the third transition state in the aqueous cleavage of the In-O bond of [In(OH)3-OSi(OH)3]⁻ (a cluster model of a silicate of In) by HF (3 further explicit waters, etchant at 1 mol/L, a path on which the metal first binds the new group; at this point: In-O breaks) was studied in ωB97M-V/SMD//B3LYP-D4, where its Wiberg bond order (WBO) of the indium–oxygen bond to the leaving group equals 0.04, its partial charge on the central In from IAO population analysis equals 1.64 e and its leaving-oxygen IAO charge equals -0.92 e. Within ωB97M-V/SMD//B3LYP-D4, the second TS in the aqueous In-O bond-breaking reaction between H2SO4 and the In(OH)2(H2O)-OIn(OH)2(H2O) cluster model of In2O3 (3 further explicit waters, etchant at 1 mol/L, its parts already together, a path on which the metal first binds the new group; at this point: 2 H transfers) is found to have a Wiberg bond order (WBO) of the indium–oxygen bond to the leaving group of 0.24, a partial charge on the central In from IAO population analysis of 1.56 e and a leaving-oxygen IAO charge of -0.79 e. Within ωB97M-V/SMD//B3LYP-D4, the second intermediate in the aqueous cleavage of the In-O bond of In(OH)2(H2O)-OIn(OH)2(H2O) (a cluster model of In2O3) by NH2OH (by its O) (3 further explicit waters, etchant at 1 mol/L, a path on which the metal first binds the new group; at this point: with the bond whole and a new group other than water on the metal) is found to have a Wiberg bond order (WBO) of the indium–oxygen bond to the leaving group of 0.34, a partial charge on the central In from IAO population analysis of 1.53 e and a leaving-oxygen IAO charge of -0.91 e. Within ωB97M-V/SMD//B3LYP-D4, the transition state in the aqueous cleavage of the In-O bond of In(OH)2(H2O)-OSn(OH)3 (a cluster model of an oxide of In, Ga, Zn or Sn, such as IGZO or ITO) by acid hydrolysis with H3O⁺ (3 further explicit waters, etchant at 1 mol/L, hydrolysis; at this point: In-O breaks) is found to have a Wiberg bond order (WBO) of the indium–oxygen bond to the leaving group of 0.08, a partial charge on the central In from IAO population analysis of 1.66 e and a leaving-oxygen IAO charge of -0.87 e. TS1 (aqueous In–O cleavage by H2PO4⁻, In(OH)2(H2O)-OIn(OH)2(H2O) cluster model of In2O3) (3 further explicit waters, etchant at 1 mol/L, a path on which the metal first binds the new group; at this point: In-O forms) was studied in ωB97M-V/SMD//B3LYP-D4, where its Wiberg bond order (WBO) of the indium–oxygen bond to the leaving group equals 0.39, its partial charge on the central In from IAO population analysis equals 1.59 e, its leaving-oxygen IAO charge equals -0.91 e and its Wiberg index of the developing In···O bond equals 0.07.